Calculated properties

LuIr₂BeB (#63) by DFT (r2SCAN) => D_calc 13.89 g/cm3, decomposition energy (negative if stable) 18 meV/atom, cohesive energy of the solid 6.47 eV atom⁻¹, density of states at the Fermi energy 0.19 per eV per atom
Na₂ZnCoF₆ (#12) by r2SCAN+U => D_calc 4.17 g/cm3, decomposition energy (negative if stable) 15 meV/atom
Ni₂TiAl (#225) by DFT (r2SCAN) => D_calc 6.39 g/cm3, decomposition energy (negative if stable) -53 meV/atom, cohesive energy of the solid 5.03 eV atom⁻¹, density of states at the Fermi energy 0.83 per eV per atom; vs experimental value: density 6.38 g/cm³ (DO3)
WSI (#216) by DFT (r2SCAN) => D_calc 8.00 g/cm3, decomposition energy (negative if stable) 76 meV/atom, cohesive energy of the solid 4.57 eV atom⁻¹
Pb2SeI2 (R-3m) by r2SCAN+rVV10 => D_calc 6.80 g/cm3, decomposition energy (negative if stable) 7 meV/atom, cohesive energy of the solid 3.06 eV atom⁻¹
RbAuH₂ (#194) by DFT (PBEsol) => D_calc 4.87 g/cm3
PbTaBrF6 (Cm) by DFT (r2SCAN) => D_calc 5.67 g/cm3, decomposition energy (negative if stable) 15 meV/atom, cohesive energy of the solid 4.87 eV atom⁻¹
Nb₂Pd₅Te₅ (#5) by r2SCAN+rVV10 => D_calc 7.73 g/cm3, cohesive energy of the solid 4.38 eV atom⁻¹
Os₂AlSi₂ (#164) by r2SCAN+rVV10 => D_calc 10.60 g/cm3, cohesive energy of the solid 6.29 eV atom⁻¹, density of states at the Fermi energy 0.57 per eV per atom
ZrMoP (#189), no spin by DFT (r2SCAN) => D_calc 7.57 g/cm3, cohesive energy of the solid 5.98 eV atom⁻¹, density of states at the Fermi energy 0.385 per eV per atom
BeZrO₃ (#167) by DFT (r2SCAN) => D_calc 4.62 g/cm3, decomposition energy (negative if stable) 145 meV/atom, cohesive energy of the solid 6.89 eV atom⁻¹
Lu₂S (#166) by DFT (r2SCAN) => D_calc 9.10 g/cm3, cohesive energy of the solid 5.21 eV atom⁻¹, density of states at the Fermi energy 0.735 per eV per atom